Ba2CuSi2O7 (P-421m) by DFT (r2SCAN) => computed energy band gap 1.28 eV
HgBr2 (Cmc2_1), at 1.5 GPa by optB88-vdW (remark: doubtful; without LO-TO splitting) => highest phonon wavenumber at q = 0 (without LO–TO splitting) 173 cm-1
ZnPtMnTi (I-4m2) by PBEsol+SOC => electronic density of states near the Fermi level (within about 0.4 eV) 0.969 states/eV per atom, maximum atom-resolved spin moment 2.624 Bohr magnetons, max. abs. orbital moment on a single atom 0.027 Bohr magnetons
Al6Te2Se3S (P3m1), +1% biaxial strain in the (0001) plane by rev-vdW-DF2 => hole eff. mass (directional harmonic avg.) 0.378 m0, E_strain 1.556 meV/atom, ⟨σ∥⟩ (tension positive) 0.978 GPa